At the vdW-DF-C09 level, AlB3P4 in P-43m shows an energy of mixing ΔE_mix (reference states: AlP and BP, both in space group F4̄3m) of 247.3 meV per atom. According to PBEsol, MnCoPdNi in Pmm2 has a magnetic moment per atom of 1.53 μB/atom. According to PBEsol, a film, in (110) orientation, of ZnMgO₂ (~8 Å thick ({100} of the parent cubic lattice)) has an ionisation energy of 4.57 eV. According to PBE, the (11-20) surface of GaAlN2 in P3m1 (9.5 Å film) has a surface energy per unit area of 1.92 J/m². At the SevenNet-l3i5 (machine-learned potential) level, Ni₂CrS₄ in Fd3̄m shows a V/N of 15.9 Å³/atom. According to vdW-DF-cx, Seᵢ× in MoWS₂Se₂ in P6̄m2 (relative to the pure elements, supercell of 24 atoms) (remark: doubtful: it includes the strain energy of another functional's geometry) has an E_form of 3.98 eV. According to WC, MnVO4 in Pmn21 (remark: doubtful: it includes the strain energy of another functional's geometry) has an enthalpy of formation of -2.14 eV/atom. According to r2SCAN, In₃Sc₂YN₆ in C2/m has a smallest interatomic separation of 2.224 Å. At the PBE level, an iron diantimonide(001) slab in Pnnm (7.8-Å-thick slab) (remark: doubtful: it includes the strain energy of another functional's geometry) shows a surface energy per unit area of 1.26 J/m². At the LDA level, the (100) surface of Cu2GaBSe4 in I-4 (10.7 Å film) shows a surface energy per unit area of 1.06 J/m². According to PBEsol, V_{Cu}× (site 4 of 4) in SnCu₆Ge in Pmm2 (cell size N_atoms = 32) has a density of states N(E) averaged over approximately EF ± 0.4 eV of 0.282 states/eV per atom. Experiment gives SnAuLu (F-43m) a = 6.565 Å (MgAgAs type). According to PBE, SnAuLu in F4̄3m has a lattice parameter a of 6.659 Å, a calculated density of 11.04 g/cm^3, a mean distance to the closest neighbouring atom of 2.883 Å and an average distance between Lu and its 4 nearest neighbours of 2.883 Å. According to revPBE, a PdCoFe₂(110) slab in P4/mmm (5.7-Å-thick slab) has a density of states N(E) averaged over approximately EF ± 0.2 eV of 0.651 states/eV per atom and a highest spin magnetic moment among all atomic sites of 3.035 Bohr magnetons. At the LDA level, WGeSi in I4mm shows a density of states N(E) averaged over approximately EF ± 0.2 eV of 0.162 states/eV per atom and an average electron speed at the Fermi level of 4.911 10⁵ m/s. According to PBE, a NbTaCP(112̄0) slab in P6̄m2 (6.1-Å-thick slab) (remark: doubtful: the cells may differ in a second way, such as a distortion that only some of them made, so their differences needn't come from the stated change) has a density of states N(E) averaged over approximately EF ± 0.2 eV of 0.603 states/eV per atom. At the PBEsol level, B substituting for C (site 2 of 3) in Si5C3Ge2 in Cm (11.1% B) shows a lattice parameter a of 11.79 Å, a unit-cell parameter b of 3.231 Å, a c-axis length of 8.558 Å, a ⟨d⟩ from the doped site to its 3 NNs of 1.998 Å and a volumetric strain based on volume per atom of 1.570 %. At the PBE+D3(BJ) level, a neutral Se-on-S antisite (site 3 of 4) in HfSSe in Pm (24-atom cell) shows a calculated maximum bandgap in the neighbourhood of the Fermi energy of 0.220 eV and a calculated energy separation between the highest filled and lowest empty states of 0.220 eV. According to PET-OMat-S (machine-learned potential), Al₅P₂As₃ in I4̄m2 has an enthalpy of formation of -0.53 eV/atom. At the PBE level, a SnPb₂Se₃(100) slab in Immm (4.3-Å-thick slab) (remark: doubtful: it includes the strain energy of another functional's geometry) shows a surface energy per unit area of 0.16 J/m². According to PET-OMat-S (machine-learned potential), the (001) surface of Mn2Ru3 in Immm (13.3 Å film) (remark: not the ground state) has a surface energy per unit area of 2.73 J/m². At the LDA level, a Sn₂GeSeTe₂(112̄0) slab in P3m1 (6.4-Å-thick slab) (remark: doubtful: it includes the strain energy of another functional's geometry) shows a surface energy per unit area of 0.54 J/m². At the PBE level, PtZrGe₂ in Pmn2₁ shows a density of states N(E) averaged over approximately EF ± 0.2 eV of 0.411 states/eV per atom. At the revTPSS level, Al₂PAs in R3m shows a calculated minimum vertical band gap of 2.236 eV. At the LDA level, 3R-niobium(IV) sulfide in R3m shows a density of states N(E) averaged over approximately EF ± 0.2 eV of 0.927 states/eV per atom and an average electron speed at the Fermi level of 2.326 10⁵ m/s.